1. Ni2InBi (Pmn21), (100)-oriented surface, d_slab = 4.0 Å: r2SCAN meta-GGA (remark: doubtful: it includes the strain energy of another functional's geometry) surface energy per unit area 0.71 J m⁻²
2. Nb2WVO8 (Cmm2), (010)-oriented surface, d_slab = 6.8 Å: r2SCAN meta-GGA (remark: not the ground state) surface energy per unit area 1.04 J m⁻²
3. Ag2Tl2AsCl (Pmn21), (100)-oriented surface, d_slab = 6.9 Å: DFT (PBE) surface energy per unit area 0.17 J m⁻²
4. alpha-quartz GeO2 (P3121), (0001)-oriented surface, d_slab = 9.5 Å: rigid-ion Morse (force field) surface energy per unit area 1.22 J m⁻²